DFT results

DFT-r2SCAN run on AlTi2C [P63/mmc], N bound to the Ti vacancy, 2 Al and 2 Ti around N, after a single Al atom has migrated from its regular site to one normally occupied by Ti (remark: rough, from a coarse k-mesh) finished: relaxation volume = -4.1 Å³
RPBE on r2SCAN geometries run on Al3Ti [I4/mmm], Ti-site Y (Y_Ti) (remark: not checked against measurements) finished: solution energy (against bulk Y and bulk Ti) = 1.01 eV
DFT-HSE06 run on Ga vacancy with added 3 H near the interface of Al2O3 on As-terminated In0.5Ga0.5As(001), in the In0.5Ga0.5As, 5.4 Å away from interface 1 with Al2O3, top (001) face, arsenic termination (remark: one site in one model; the defect moves or rebonds away from this site; not checked against measurements) finished: binding energy (positive if bound) relative to 3 separate atoms of interstitial H 9.1 Å into the In0.5Ga0.5As (Fermi level at the VBM of In0.5Ga0.5As) = 2.57 eV, binding energy (positive if bound) relative to 3 separate atoms of interstitial H 9.1 Å into the In0.5Ga0.5As (Fermi level at mid-gap of In0.5Ga0.5As) = 3.61 eV, binding energy (positive if bound) relative to 3 separate atoms of interstitial H 9.1 Å into the In0.5Ga0.5As (Fermi level at the CBM of In0.5Ga0.5As) = 4.65 eV
r2SCAN with semicore states run on a-In–Ga–Zn–O with cation ratio In:Ga:Zn = 2:1:3, O atom (bonded to 1 In and 3 Zn at 1.94 to 2.27 Å), undefected host, quenched structure no. 3 (remark: such values missed their lab check; a learned potential made the glass) finished: quadrupole coupling C_Q of ¹⁷O = 1.03 MHz
r2SCAN+rVV10 run on hydroxylated w-ZnO(0001) with a bridging OH coverage of 5.6 nm⁻², surface Zn atom (bonded to 4 O, and to O of the adsorbate; 1.1 Å below the adsorbate-free surface's top heavy atom) beside adsorbed atomic O, at a coverage of 0.92/nm² (remark: the slab has an unscreened polarization field; a bond of the surface opens) finished: shortest bond length Zn-O = 1.99 Å, longest bond length Zn-O = 2.18 Å, bond length Zn-O (to the adsorbate) = 2.14 Å
r2SCAN+rVV10//rev-vdW-DF2 run on H elimination from adsorbed cyclo[CH(SiH3)CHCHCHCH] to adsorbed cyclo[CH(SiH2)CHCHCHCH] plus adsorbed H on the Si-terminated Mo5Si3(110) surface (remark: not checked against measurements) finished: reaction energy (each species adsorbed separately) = -0.87 eV
r2SCAN+rVV10 run on m-ZrO2 (P21/c) with 1.56% S on the anion sublattice, σ = 0, Zr32O63S supercell finished: effective coordination number of Zr = 6.7, mean bond length of Zr = 2.148 Å, effective coordination number of O = 3.4, mean bond length of O = 2.146 Å, effective coordination number of S = 3.4, mean bond length of S = 2.486 Å
DFT-r2SCAN run on Ga3AlP4 [P-43m], interstitial N, an ordered alloy (remark: this charge state isn't settled) finished: Bader charge of the N atom (defect charge +1) = -2.03 e
DFT-PBEsol run on TiSi2 [Fddd], randomly distributed substitutional Pd on Ti sites, defect-to-lattice-site ratio 11.9:100, corresponding to 36% of the titanium positions finished: shortest distance from Pd to the nearest Pd = 2.85 Å, shortest distance from Pd to the nearest Ti = 2.94 Å, shortest distance from Pd to the nearest Si = 2.37 Å, shortest distance from Ti to the nearest Ti = 3.11 Å, shortest distance from Ti to the nearest Si = 2.47 Å, shortest distance from Si to the nearest Si = 2.38 Å
PBEsol on r2SCAN geometries run on AlTi2N [P63/mmc], Al-site Zn (Zn_Al) (remark: not checked against measurements) finished: solution energy (against bulk Zn and bulk Al) = 0.51 eV
BEEF-vdW on rescaled rev-vdW-DF2 geometries run on substitutional Zr at a site 4.6 Å below the Ru(10-10) surface (remark: the same calculation in rev-vdW-DF2 missed its lab check on pure metals) finished: substitution energy (Zr taken from solid Zr, Ru returned to solid Ru) = -0.48 eV
RPBE run on grain boundary diffusion of Sc along the Σ5 (310)[001] symmetric tilt grain boundary in fcc Rh (remark: the same calculation in r2SCAN missed its lab check) finished: segregation energy from its most stable site in bulk Rh (negative if bound) = -0.76 eV